DFT results

Formula	Space group	Functional	Remark	Average nearest-neighbor distance at the 12-coordinate Mn site [Å]
Pd3Mn7	C2/m	DFT-PBEsol	doubtful	2.624
Mn$_{3}$Pd$_{4}$	C2/m	DFT-r2SCAN	not the ground state	2.781
MnNi2	C2/m	DFT-PBEsol	-	2.506
MnCoPt$_{6}$Ni$_{6}$	Cm	DFT-PBEsol	-	2.602
Ti$_{3}$Rh$_{6}$MnFe$_{2}$	C2/m	DFT-PBEsol	not the ground state	2.676
Mn$_{7}$Ni$_{3}$	C2/m	DFT-PBEsol	not the ground state; doubtful	2.461
Fe$_{3}$Mn$_{2}$Pt$_{4}$Ni$_{3}$	P2/m	DFT-PBEsol	not the ground state	2.608
Mn$_{5}$Co$_{3}$Ni$_{6}$	Cm	DFT-PBEsol	doubtful	2.430